Within HSE06-D3(BJ)//r²SCAN+rVV10, the etch step (*Ge)2GeF2 + F(g) → (*Ge)GeF3 + *Ge• (F• breaking the Ge-Ge back bond; once the site has reacted with 1 HF) on mono-H-terminated Ge(100)-(2×1) (one H bonded to each dimer atom) (1.28 nm² cell) (remark: not checked against measurements; its electronic state is in doubt) is found to have a reaction energy from the separated reactants to the product of -2.95 eV. Within HSE06-D3(BJ)//r²SCAN+rVV10, the etch step (*F)(*O)3ZnF → the surface without it + ZnF2(g) (ZnF2 leaving; once the site has reacted with 2 HF) on bare wurtzite ZnO(10-10) (1.34 nm² cell) (remark: not checked against measurements) is found to have a ΔE for the reaction giving separated products of 3.56 eV and an E_des of the gaseous product of 1.72 eV. The reaction O-H* + Ti(NMe2)4 → O-Ti(NMe2)3* + HNMe2 (first ligand exchange) on bixbyite Y₂O₃(111) with a bridging hydroxyl coverage of 3.1 OH/nm² (1.94 nm² cell) was studied in HSE06-D3(BJ)//r²SCAN+rVV10 (remark: not checked against measurements), where its energy change on going from the separated reactants to the separated products equals -2.10 eV, its reaction energy from separated reactants to adsorbed products, before desorption equals -2.78 eV and its ΔE_des of the gaseous product equals 0.68 eV. Within RPBE//rev-vdW-DF2, H loss from adsorbed AlH(CH₃)₂ to give Al(CH₃)₂* and H* on the Al/Sc termination of Al₃Sc(111) in the presence of preadsorbed Sc (10.3 atoms nm⁻²) (1.16 nm² cell) (remark: this method puts whole depositions too far uphill; the program warned about an electronic state; it may split as it lands) is found to have a ΔEr (each adsorbed species calculated separately) of -0.52 eV.